Simulation summary

| formula | space group | method | remark | formation enthalpy [eV/atom] |
|---|---|---|---|---|
| Ru₂CaSiGe | #107 | optPBE-vdW | - | -0.60 |
| TiAl2 | P2/m | PET-MAD-S 1.6 (machine-learned potential) | - | -0.36 |
| Pt₅Ge | #12 | optB88-vdW | doubtful: it includes the strain energy of another functional's geometry | -0.09 |
| CdRbSb | #194 | MACE-MPA-0+D3(BJ) (machine-learned potential) | - | -0.34 |
| B₂NP | #156 | r2SCAN meta-GGA | - | -0.32 |
| Sn₂HgPb₂S₅ | #166 | optB86b-vdW | doubtful: it includes the strain energy of another functional's geometry | -0.53 |
| ZnSn₂CdTe₄ | #12 | OFR2 | doubtful: it includes the strain energy of another functional's geometry | -0.26 |
| MgIn2O4 | P21/m | PBEsol+D3(BJ) | - | -1.96 |